DFT-r2SCAN run on Li2Pt3 in R-3m finished: density = 14.17 g/cm³, energy above the lowest-energy combination of other phases = 72 meV/atom, E_coh per atom = 4.55 eV/atom, electronic density of states at the Fermi level N(E_F) = 0.31 per eV per atom
G0W0@r²SCAN, with spin-orbit coupling where it matters, at 300 K run on ordered BaIn1.5Ga0.5P2 in P3m1, start: r²SCAN, carriers: holes finished: hole DOS effective mass (G0W0) = 0.24 mₑ
DFT-r2SCAN run on Ga3Al3O8 in P-1 finished: shear modulus μ = 62 GPa, E = 157 GPa
DFT-r2SCAN run on Sr2Sn2V4WMoO22 in P1 finished: computed VBM–CBM gap = 3.09 eV
DFT-r2SCAN run on BaCaPCl in R3m finished: heat of formation = -1.92 eV/atom
DFT-HSE06 run on LaAsO4 in I4_1/amd finished: computed smallest direct gap = 6.13 eV
r²SCAN+rVV10 run on chalcopyrite CuBSe2 finished: heat of formation = -0.19 eV/atom
r²SCAN+rVV10 run on PtGe2S2(11-20) slab in R-3 finished: workfunction = 4.98 eV
DFT-r2SCAN run on Nb3Se in P42/nbc, no spin finished: density = 8.56 g/cm³, E_coh per atom = 5.80 eV/atom, electronic density of states at the Fermi level N(E_F) = 0.526 per eV per atom
an index that was given by hand run on Gd5Zn2As3O5 in P3m1, gap: HSE06, wavelength: 248, period: 100, width: 30, height: 150 (remark: with an index that was given by hand) finished: extinction ratio of the wire-grid polariser at a wavelength of 248 nm = 56.6 dB, pass-axis transmittance of the wire grid at 248 nm = 40 %, optical constant n of the film at a wavelength of 248 nm = 2.81, k (film, λ = 248 nm) = 1.64
DFT-HSE06 run on KZn4As2P in P4/mmm finished: assured m*_DOS,e (HSE06) = 0.65 mₑ, smallest vertical energy difference, up to 5 eV, between the electron band and the next band near the conduction band edge in HSE06 = 1.01 eV, larger of the average electron and hole effective masses in HSE06 = 0.72 mₑ
r²SCAN+U run on Bi2ZnTiO6 in I4mm finished: magnetic moment = 0.00 Bohr magnetons per atom
DFT-r2SCAN run on MgTi2N3 in C2/m, spin-orbit: if heavy finished: electrical resistivity of a square nanowire 8 nm wide at room temperature (r2SCAN, with any SOC correction) = 46.7 μΩ·cm
r²SCAN, for the best-conducting or the mean polarisation run on PtAl3O6H2 in P-3m1 (remark: above a zero of ε1 at 1.90 eV that is too damped to count) finished: lowest plasmon energy ħω_p (highest-conductivity or averaged polarization) = 4.14 eV
DFT-r2SCAN run on CuFe4AlS8(110) slab in F-43m finished: workfunction = 5.80 eV
DFT-r2SCAN run on Cs5Ga2 in P4/mmm (remark: the magnetic order is undecided) finished: magnetic moment = 0.05 Bohr magnetons per atom
Boltzmann transport at a constant relaxation time (r²SCAN's bands fitted to HSE06's, with spin-orbit coupling) run on Zr2Ni2InBi in I-42d, temperature: 900, bands: hse06, doping: 19 finished: thermoelectric power from the band structure alone for 10¹⁹ holes/cm³ at 900 K = 8 μV/K, hole inertial (conductivity) effective mass at 900 K for p = 10¹⁹ cm⁻³ = 1.19 mₑ, complexity factor at 900 K under 10¹⁹ cm⁻³ hole doping = 2.7, (S²σ)_max for hole doping (CRTA, τ = 10 fs, T = 900 K) = 55.1 μW/(cm K²), maximum p-type power factor along the best axis at 900 K (τ = 10 fs) = 67.6 μW/(cm K²), p-type PF_best/PF_worst at 900 K and the optimal doping for the best axis = 2.2
r²SCAN+rVV10 run on Ir3GeTe(001) slab in P4/nmm finished: surface energy per unit area = 0.26 J/m²
DFT-HSE06 run on BeGeN2 in Pmc2_1 finished: magnetic moment = 0.00 Bohr magnetons per atom
DFT-r2SCAN run on NdThSbS in R3m finished: density = 7.88 g/cm³, energy above the lowest-energy combination of other phases = 62 meV/atom, electronic density of states at the Fermi level N(E_F) = 0.32 per eV per atom
DFT-r2SCAN run on DyMg7 in I4/mmm finished: density = 2.89 g/cm³, energy above the lowest-energy combination of other phases = 10 meV/atom, electronic density of states at the Fermi level N(E_F) = 0.48 per eV per atom
DFT-r2SCAN run on Ca3NdTbTe3Se2 in R3m (remark: 4f moments left out) finished: magnetic moment = 0.00 Bohr magnetons per atom
Boltzmann equation in r²SCAN+U run on MgNiO2 in I4_1/amd (remark: without scattering by spins) finished: κ_L,max/κ_L,min at room temperature from the r²SCAN+U phonon BTE = 1.06, minimum over directions of the lattice thermal conductivity κ_l at room temperature from Boltzmann transport using r2SCAN with a Hubbard U correction = 35.71 W/m-K, average lattice thermal conductivity at room temperature from the Boltzmann transport equation with r2SCAN+U = 37.23 W/m-K, mean phonon thermal conductivity κ_ph at room temperature and 20 nm grain size calculated using r2SCAN with a Hubbard U correction = 7.4 W/m-K
DFT-r2SCAN run on Y2O3 in R-3c, (01-12) surface finished: ionization potential (IP) = 4.72 eV